amorphous HfO2 with 6.7 OH per nm², ZrCl4 adsorbed on a full inhibitor layer of butanethiol (bound by BuSH + OH* → C4H9S* + H2O; 3.3 per nm²), less one molecule per cell,, 1.19 nm² cell by transition-state theory on r2SCAN+rVV10 (remark: not checked against measurements; one patch of a glass that a learned potential made; with estimated vibrations) → activation energy for molecular desorption from the Arrhenius equation at 250 °C 1.69 eV, log10 A (s⁻¹), molecular desorption, 250 °C 19.1, decadic logarithm of the molecular desorption rate constant in s⁻¹ at 150 °C -1.1, decadic logarithm of the molecular desorption rate constant in s⁻¹ at 250 °C 2.8, decadic logarithm of the molecular desorption rate constant in s⁻¹ at 350 °C 5.4